First-principles data

amorphous InGaZnO4 (cooled at 270 K/ps), In atom (bonded to 5 O; 3.29 Å from the defect) at interstitial H (charge +1; as a hydroxyl; nearest metals Zn at 2.6 Å, Ga at 2.7 Å, In at 2.7 Å, Zn at 2.7 Å and Zn at 2.8 Å)
functional: r2SCAN
remark: not checked against measurements; a learned potential made the glass; without the cell's charged background, about 0.2 eV higher per unit of positive charge; with the core hole its sign may differ
In 1s binding energy shift in the initial-state approximation, relative to the In mean in the pristine film: -0.05 eV
initial-state In 1s core-level binding energy shift relative to the same atom in the defect-free structure: -0.01 eV